At the r²SCAN level, hexagonal Nb₂CoNi₃ (space group No. 194) shows a number of 4d electrons per niobium atom in filled states of 4.4, an E_F-referenced center of mass of the occupied Nb 4d partial DOS of -2.42 eV, a number of 3d electrons per cobalt atom in filled states of 7.8, an E_F-referenced center of mass of the occupied Co 3d partial DOS of -2.45 eV, a number of 3d electrons per nickel atom in filled states of 8.8 and an E_F-referenced center of mass of the occupied Ni 3d partial DOS of -2.42 eV.
According to r2SCAN+rVV10, rhombohedral SrZn₃Sb₃ (space group No. 148) has a number of 3d electrons per zinc atom in filled states of 10, an E_F-referenced center of mass of the occupied Zn 3d partial DOS of -7.13 eV, a number of 5s electrons per antimony atom in filled states of 1.8, an E_F-referenced center of mass of the occupied Sb 5s partial DOS of -8.98 eV, a number of 5p electrons per antimony atom in filled states of 4.5 and an E_F-referenced center of mass of the occupied Sb 5p partial DOS of -2.11 eV.
According to r²SCAN, tetragonal LaRhAgGa₂ (space group No. 129) has a number of 4d electrons per silver atom in filled states of 9.7, an E_F-referenced center of mass of the occupied Ag 4d partial DOS of -5.44 eV, a number of 4s electrons per gallium atom in filled states of 1.2, an E_F-referenced center of mass of the occupied Ga 4s partial DOS of -6.52 eV, a number of 4p electrons per gallium atom in filled states of 2.2 and an E_F-referenced center of mass of the occupied Ga 4p partial DOS of -2.69 eV.
At the r2SCAN+rVV10 level, trigonal Ni₂AsSe₃ (space group No. 164) shows a number of 3d electrons per nickel atom in filled states of 8.7, an E_F-referenced center of mass of the occupied Ni 3d partial DOS of -2.68 eV, a number of 4s electrons per arsenic atom in filled states of 1.9, an E_F-referenced center of mass of the occupied As 4s partial DOS of -10.79 eV, a number of 4p electrons per arsenic atom in filled states of 3.3 and an E_F-referenced center of mass of the occupied As 4p partial DOS of -3.27 eV.